Q: What does DFT-PBEsol give for Ru2IrNi intermetallic in No. 25 ([100] axis strained uniaxially by +1%)?
A: The d_max from Ir to its first coordination shell is 2.711 angstrom and the average transverse strain is -0.270 %.

Q: What does DFT-PBEsol give for WMoIr2Co4 intermetallic in No. 38?
A: The d_max from Ir to its first coordination shell is 2.711 angstrom.

Q: What does DFT-PBEsol give for Mn2IrCo intermetallic in No. 12 (at 5 GPa) (remark: not the ground state)?
A: The d_max from Ir to its first coordination shell is 2.547 angstrom and the relative volume change is -1.534 %.

Q: What does DFT-PBE give for HfIr3Rh3As4 in Amm2 (+2% biaxial strain in the (100) plane) (remark: doubtful)?
A: The d_max from Ir to its first coordination shell is 2.962 angstrom.

Q: What does DFT-PBEsol give for IrMn intermetallic in No. 12 (under biaxial strain of +0.75% in the (001) plane)?
A: The d_max from Ir to its first coordination shell is 2.703 angstrom and the strain component in the direction normal to (001) is -0.316 %.

Q: What does DFT-PBE give for W2IrAg in Pmm2 (at 3 GPa)?
A: The d_max from Ir to its first coordination shell is 2.858 angstrom and the relative volume change is -1.097 %.

Q: What does DFT-r2SCAN give for the iridium platinum germanide IrPtGe2 in No. 31 (under biaxial strain of -1.6% in the (001) plane)?
A: The d_max from Ir to its first coordination shell is 3.145 angstrom and the strain component in the direction normal to (001) is 1.692 %.

Q: What does DFT-PBEsol give for the sodium ruthenium iridium oxide Na4RuIrO6 in No. 5 (at 2 GPa)?
A: The d_max from Ir to its first coordination shell is 2.047 angstrom and the relative volume change is -1.874 %.

Q: What does DFT-PBE give for the iridium nickel germanide IrNiGe2 in No. 31?
A: The d_max from Ir to its first coordination shell is 3.047 angstrom.

Task: estimate the DFT-r2SCAN result for IrCu3Al8 intermetallic in No. 21 (under biaxial strain of -3% in the (010) plane).
Answer: d_max from Ir to its first coordination shell 2.580 angstrom and strain component in the direction normal to (010) 2.365 %

Task: estimate the DFT-PBEsol result for Na2IrO3 (sodium iridate) in No. 12 ([010] axis strained uniaxially by +1.2%).
Answer: d_max from Ir to its first coordination shell 2.045 angstrom and average transverse strain -0.361 %

Q: What does DFT-PBE give for WRuIr2O8 in Cmmm (-2% biaxial strain in the (100) plane)?
A: The d_max from Ir to its first coordination shell is 2.024 angstrom and the strain component in the direction normal to (100) is 1.119 %.

Task: estimate the DFT-r2SCAN result for the iridium molybdenum oxide IrMoO5 in No. 38 (under biaxial strain of -2.4% in the (001) plane).
Answer: d_max from Ir to its first coordination shell 2.055 angstrom and strain component in the direction normal to (001) 1.103 %